First-principles data

| crystal | space group | case | theory | result |
|---|---|---|---|---|
| Pt₃AgSn₆ | P3̄m1 | (0001) slab | DFT (r2SCAN) | surface energy 0.30 J/m² |
| ZrCo4Si2 | P42/mnm | - | DFT (r2SCAN) | volume 12.6 Å³ per atom |
| HfNb2C3 | P-3m1 | - | DFT (r2SCAN) | bulk modulus 289 GPa |
| GaAsO₄ | P2/c | - | DFT (r2SCAN) | shear modulus 23 GPa; Young's modulus 56 GPa |
| CdZnSeS | Pca2₁ | - | DFT (r2SCAN) | bulk modulus 63 GPa |
| Ti₃SiN₂ | P6₃/mmc | - | DFT (r2SCAN) | energy of formation -1.52 eV per atom |
| Sr₂NF | R3̄m | - | G0W0@r2SCAN | calculated band gap by G0W0 2.96 eV |
| Cd₃Sn₂TeI₄Br₄ | P3̄m1 | Hᵢ | the study of a defect (r2SCAN+rVV10, against HSE06's band edges) | defect's formation energy in mid-gap, under the growth that favours it 1.17 eV |
| CaSi₂S₅ | C2/m | - | DFT (r2SCAN) | bulk modulus 15 GPa |
| KBa₂PCl₂ | P6₃/mmc | - | G0W0@r2SCAN | calculated band gap by G0W0 2.63 eV |
| pyrochlore La₂Hf₂O₇ | Fd3̄m | - | DD-r2SCANH with spin-orbit coupling | excess of the least direct gap over the band gap by DD-r2SCANH 0.00 eV |
| ScSiSe₃ | R3̄ | - | r2SCAN+rVV10 | density 4.23 g/cm³; energy above competing phases -1 meV/atom; cohesive energy 4.63 eV/atom |